First-principles data

In the lab, BiNa (P4/mmm) shows a = 3.46 Å (tetragonally distorted CsCl (AuCu type), CsCl-like cell, one formula unit). tetragonal BiNa in P4/mmm, #123 was studied in DFT-PBE, where its a-axis lattice constant equals 3.443 Å and its lattice parameter c equals 4.912 Å.
The (112̄0) facet of hexagonal AgCo in P6̄m2, #187 (9.3 Å thin film) was studied in DFT-r2SCAN (remark: doubtful: it includes the strain energy of another functional's geometry), where its specific surface energy equals 1.10 J m⁻².